DFT (PBEsol) predicts that 3C-SiC (biaxial ε∥ = +1.5%, (111) plane) has an energy relative to the unstrained cell of 8.310 meV/atom and a mean in-plane stress, positive in tension of 8.340 GPa.